AFQMC on cohesion (against r2SCAN) predicts that Zn3PoO6 (R3) has an AFQMC correction to the cohesive energy of -0.07 eV per atom.
AFQMC on cohesion (against r2SCAN) gives TlAsO3 (P21, #4) an AFQMC correction to the cohesive energy of 0.06 eV per atom.
AFQMC on cohesion (against r2SCAN) predicts that SnZrO4 (Cmmm, #65) has an AFQMC correction to the cohesive energy of 0.11 eV per atom.
AFQMC on cohesion (against r2SCAN) gives Li4C3 (C2/m, #12) an AFQMC correction to the cohesive energy of -0.01 eV per atom.